Simulation summary

crystal	symmetry	case	method	remark	result
Ti<sub>2</sub>V<sub>2</sub>SSe<sub>7</sub>	P3m1, No. 156	at the lattice parameters of Ti<sub>2</sub>Mo<sub>2</sub>SSe<sub>7</sub>	rev-vdW-DF2	-	calculated band-gap energy 0.00 eV
SnPb<sub>7</sub>Se<sub>4</sub>Te<sub>4</sub>	Pm, No. 6	biaxially strained by -2.4% in the (010) plane	rev-vdW-DF2	doubtful: the gap is so narrow that the bands may be crossed or inverted	calculated band-gap energy 0.06 eV
2H-CuAlO<sub>2</sub>	-	shear strain of +2.25% between the [1-100] and [0001] directions	WC	-	calculated smallest valence-to-conduction band gap at the same k-point 2.507 eV
AuSb<sub>3</sub>O<sub>6</sub>	P2/m, No. 10	-	WC	without LO-TO splitting	top zone-centre optical mode 573 cm-1
La<sub>2</sub>Pd<sub>4</sub>Pt<sub>2</sub>Ga	C2/m, No. 12	-	LDA	-	near-Fermi-level density of states (DOS, window half-width ≈ 0.2 eV) 0.385 states/eV per atom
TaPt6Ga	Amm2	-	PBEsol	-	near-Fermi-level density of states (DOS, window half-width ≈ 0.4 eV) 0.326 states/eV per atom; ΔE relative to the P4/mmm configuration 7.267 meV/atom
Pb<sub>2</sub>CdSn<sub>3</sub>S<sub>6</sub>	C2/m, No. 12	uniaxial strain ∥ [100]: -3%	PET-OMAD-S (machine-learned potential)	-	volume 23.5 Å3/atom
Zr4RuGa	P4/mcc	-	PET-OMat-S (machine-learned potential)	-	compression modulus 101 GPa
HfFe2	Fd-3m	-	LDA	-	calculated band-gap energy 0.00 eV
YCoGe	P63/mmc	-	MACE-MPA-0 (machine-learned potential)	-	enthalpy of formation -0.60 eV atom⁻¹
Ag<sub>2</sub>CuPO<sub>4</sub>	P1, No. 1	uniaxial strain ∥ [001]: +0.8%	HSE06	-	volume 13.4 Å3/atom
Co4In3Sn3	P2/c	-	HISS	-	near-Fermi-level density of states (DOS, window half-width ≈ 0.4 eV) 0.363 states/eV per atom